Computed values

Task: estimate the DFT-r2SCAN result for CuAgAl2O4 (R-3m) (1/1 superlattice).
Answer: density 5.746 g/cm³, mean distance to the nearest neighbour 1.918 Å, lattice constant a 2.863 Å, lattice constant c 35.35 Å, mean distance from Cu to its 2 nearest neighbours 1.865 Å and mean distance from Ag to its 2 nearest neighbours 2.111 Å

Task: estimate the DFT-PBEsol result for U2AsPS2 (P4/nmm) (1/1 superlattice).
Answer: density 9.691 g/cm³, mean distance to the nearest neighbour 2.697 Å, lattice constant a 3.759 Å, lattice constant c 15.67 Å, mean distance from As to its 8 nearest neighbours 2.829 Å and mean distance from P to its 8 nearest neighbours 2.767 Å

Q: What does DFT-r2SCAN give for Cr2TiSe4 (C2/m)?
A: The density is 5.463 g/cm³, the mean distance to the nearest neighbour is 2.545 Å, the lattice constant a is 13.58 Å, the lattice constant b is 3.650 Å, the lattice constant c is 6.493 Å and the β of the conventional cell is 118.0 °.

Q: What does DFT-r2SCAN give for CdHgOTe (P-4) (2/2 superlattice)?
A: The density is 7.710 g/cm³, the mean distance to the nearest neighbour is 2.392 Å, the lattice constant a is 5.842 Å, the lattice constant c is 11.53 Å, the mean distance from Cd to its 2 nearest neighbours is 2.217 Å and the mean distance from Hg to its 2 nearest neighbours is 2.309 Å.

Task: estimate the DFT-r2SCAN result for SrFeCoP2 (I-4m2).
Answer: density 5.380 g/cm³, mean distance to the nearest neighbour 2.385 Å, lattice constant a 3.723 Å, lattice constant c 11.77 Å and mean distance from Sr to its 20 nearest neighbours 3.414 Å

Task: estimate the DFT-PBEsol result for MnFe3Co3Pt (Pmm2) (1/1 superlattice).
Answer: density 10.63 g/cm³, mean distance to the nearest neighbour 2.407 Å, lattice constant a 2.799 Å, lattice constant b 4.080 Å, lattice constant c 8.132 Å and mean distance from Fe to its 8 nearest neighbours 2.457 Å

Task: estimate the DFT-HSE06 result for YLuAg2Te4 (P-3m1) (2/2 superlattice).
Answer: density 7.194 g/cm³, mean distance to the nearest neighbour 3.051 Å, lattice constant a 4.330 Å, lattice constant c 28.14 Å, mean distance from Lu to its 6 nearest neighbours 3.048 Å and mean distance from Y to its 6 nearest neighbours 3.079 Å

Q: What does DFT-r2SCAN give for TiNb (P-3m1) (2 + 2 superlattice)?
A: The density is 6.532 g/cm³, the mean distance to the nearest neighbour is 2.869 Å, the lattice constant a is 2.900 Å, the lattice constant c is 9.826 Å, the mean distance from Ti to its 12 nearest neighbours is 2.907 Å and the mean distance from Nb to its 12 nearest neighbours is 2.966 Å.

Task: estimate the DFT-r2SCAN result for NbWIr6 (P-6m2) (1/1 superlattice).
Answer: density 20.21 g/cm³, mean distance to the nearest neighbour 2.725 Å, lattice constant a 5.537 Å, lattice constant c 4.427 Å, mean distance from W to its 12 nearest neighbours 2.749 Å and mean distance from Nb to its 12 nearest neighbours 2.757 Å

Q: What does DFT-PBEsol give for FeCoGaGe (P4/mmm) (2/2 superlattice)?
A: The density is 9.134 g/cm³, the mean distance to the nearest neighbour is 2.460 Å, the lattice constant a is 4.061 Å, the lattice constant c is 11.34 Å, the mean distance from Co to its 8 nearest neighbours is 2.482 Å and the mean distance from Fe to its 8 nearest neighbours is 2.471 Å.

Q: What does DFT-r2SCAN give for Sr2AlInBi4 (Pmma) (2 + 2 superlattice)?
A: The density is 7.829 g/cm³, the mean distance to the nearest neighbour is 3.432 Å, the lattice constant a is 7.060 Å, the lattice constant b is 4.819 Å, the lattice constant c is 14.38 Å and the mean distance from In to its 12 nearest neighbours is 3.567 Å.

Q: What does DFT-r2SCAN give for SrPt2SnSi (P4/nmm)?
A: The density is 10.14 g/cm³, the mean distance to the nearest neighbour is 2.671 Å, the lattice constant a is 4.430 Å, the lattice constant c is 10.42 Å and the mean distance from Sn to its 4 nearest neighbours is 2.772 Å.